Calculated properties

At the HISS level, D024 TiPd3 [P6_3/mmc] shows an electronic density of states near the Fermi level (within about 0.4 eV) of 0.227 states/eV per atom. According to r²SCAN, gallium on the germanium site (Ga_Ge) in Mn6Ge2P [P-62m] (1-in-6 replacement) has an electronic density of states near the Fermi level (within about 0.4 eV) of 0.511 states/eV per atom, a spin polarisation in the vicinity of the Fermi level of -37.48 %, a net spin magnetic moment per cell of 51.17 μ_B and a highest spin magnetic moment among all atomic sites of 3.217 μ_B. At the rVV10 level, Sn2SeSTe2 [Pm] shows an electronic density of states near the Fermi level (within about 0.4 eV) of 0.292 states/eV per atom and an E_mix (ref. SnSTe and SnSeTe, both P21/m) of 1.409 meV atom⁻¹. At the GGA-PBEsol level, aluminum on the indium site (Al_In) in Mg6In2N [P4/mmm] (1-in-8 replacement) shows an electronic density of states near the Fermi level (within about 0.4 eV) of 0.324 states/eV per atom. At the r²SCAN level, bismuth on the selenium site (Bi_Se) (site 3 of 7) in Ta2W2SSe7 [P3m1] (1-in-21 replacement) shows an electronic density of states near the Fermi level (within about 0.4 eV) of 0.477 states/eV per atom. According to HSE, aluminum on the nickel site (Al_Ni) in Mn5Ni [P-62m] (doped with 16.7% aluminum) has an electronic density of states near the Fermi level (within about 0.4 eV) of 0.724 states/eV per atom. According to SOGGA, a neutral aluminum vacancy (V_Al) (site 3 of 3) in TiRh4Al3 [P4/mmm] (32 atoms per supercell) has an electronic density of states near the Fermi level (within about 0.4 eV) of 0.384 states/eV per atom. At the r²SCAN level, Ba2AuN2 [P-1] shows an electronic density of states near the Fermi level (within about 0.4 eV) of 0.511 states/eV per atom. At the r²SCAN level, tungsten on the zirconium site (W_Zr) in Sr2ZrAlO6 [Fm-3m] (1-in-4 replacement) shows an electronic density of states near the Fermi level (within about 0.4 eV) of 0.319 states/eV per atom. According to r²SCAN+rVV10, a neutral tin vacancy (V_Sn) (11-fold site) in Ca2Au3Sn2 [C2/m] (42 atoms per supercell) has an electronic density of states near the Fermi level (within about 0.4 eV) of 0.339 states/eV per atom. At the TM level, Ti2TaMoS8 [Imm2] shows an electronic density of states near the Fermi level (within about 0.4 eV) of 0.426 states/eV per atom. According to r²SCAN+D3(BJ)-ATM, Zr3Nb4N7 [Cm] has an electronic density of states near the Fermi level (within about 0.4 eV) of 0.281 states/eV per atom. According to mBEEF, Ca2LaSe3 [P-3m1] has an electronic density of states near the Fermi level (within about 0.4 eV) of 0.337 states/eV per atom. According to r²SCAN, nickel on the copper site (Ni_Cu) in MgCu2In [P6_3/mmc] (1-in-12 replacement) has an electronic density of states near the Fermi level (within about 0.4 eV) of 0.296 states/eV per atom. At the HSE level, silver on the palladium site (Ag_Pd) (next to 12 Cu) in Pd3Cu7 [P-1] (1-in-9 replacement) shows an electronic density of states near the Fermi level (within about 0.4 eV) of 0.220 states/eV per atom. At the WC level, a neutral palladium vacancy (V_Pd) in SrPdZnGa [R3m] (32 atoms per supercell) shows an electronic density of states near the Fermi level (within about 0.4 eV) of 0.493 states/eV per atom.